Calculated properties

Task: estimate the MACE-MPA-0 (machine-learned potential) result for RuNiCuAl (P4mm).
Answer: lowest zone-center optical phonon frequency (negative if imaginary) 135.9 cm⁻¹

Task: estimate the PBE+D3(BJ) result for beta-gallium(II) selenide (at 1 GPa).
Answer: lowest zone-center optical phonon frequency (negative if imaginary) 25.34 cm⁻¹

Task: estimate the PET-OMat-S (machine-learned potential) result for monoclinic PtIr₃GeSi₃ (Pm, #6).
Answer: lowest zone-center optical phonon frequency (negative if imaginary) 70.89 cm⁻¹

Q: What does GGA-PBEsol give for LiCd2 (P6/mmm)?
A: The lowest zone-center optical phonon frequency (negative if imaginary) is -33.50 cm⁻¹.

Q: What does GFN1-xTB (tight binding) give for trigonal AsGaAlP₃ (P3m1, #156)?
A: The lowest zone-center optical phonon frequency (negative if imaginary) is -30.19 cm⁻¹.

Task: estimate the PET-OMat-S (machine-learned potential) result for alpha-lithium metaaluminate (+1% uniaxial strain along [0001]).
Answer: lowest zone-center optical phonon frequency (negative if imaginary) 215.7 cm⁻¹

Task: estimate the MACE-MPA-0 (machine-learned potential) result for tetragonal Si₃Sn (P4̄m2, #115) (-0.8% biaxial strain in the (001) plane).
Answer: lowest zone-center optical phonon frequency (negative if imaginary) 108.5 cm⁻¹

Task: estimate the SevenNet-0 (machine-learned potential) result for rhombohedral Ru₃Co₂Ga₅ (R3̄m, #166).
Answer: lowest zone-center optical phonon frequency (negative if imaginary) 75.14 cm⁻¹

Q: What does GGA-PBEsol give for hexagonal tin carbide (P6₃mc, #186)?
A: The lowest zone-center optical phonon frequency (negative if imaginary) is 75.13 cm⁻¹.

Q: What does SevenNet-0+D3(BJ) (machine-learned potential) give for Cu2InAlO4 (Imm2)?
A: The lowest zone-center optical phonon frequency (negative if imaginary) is 26.17 cm⁻¹.

Task: estimate the GGA-PBEsol result for tetragonal Au₂HgSiTe₄ (I4̄2m, #121).
Answer: lowest zone-center optical phonon frequency (negative if imaginary) 16.48 cm⁻¹

Q: What does r²SCAN give for orthorhombic zirconium germanate (Cmmm, #65)?
A: The lowest zone-center optical phonon frequency (negative if imaginary) is 131.7 cm⁻¹.

Task: estimate the r²SCAN result for cubic Ag₂Pb (Fm3̄m, #225).
Answer: lowest zone-center optical phonon frequency (negative if imaginary) 80.87 cm⁻¹

Q: What does GGA-PBEsol give for tetragonal Ge₃C (P4̄m2, #115)?
A: The lowest zone-center optical phonon frequency (negative if imaginary) is 96.78 cm⁻¹.

Task: estimate the GGA-PBE result for tetragonal GaAlP₂ (P4̄m2, #115) (-0.5% biaxial strain in the (001) plane).
Answer: lowest zone-center optical phonon frequency (negative if imaginary) 121.5 cm⁻¹, ⟨ε∞⟩ 9.317 and long-wavelength index of refraction (isotropic average) 3.052

Task: estimate the GGA-PBE result for trigonal LiCaInF₆ (P3̄1c, #163).
Answer: lowest zone-center optical phonon frequency (negative if imaginary) 79.17 cm⁻¹, ⟨ε∞⟩ 2.192, long-wavelength index of refraction (isotropic average) 1.480 and signed birefringence (nε − nω) -0.017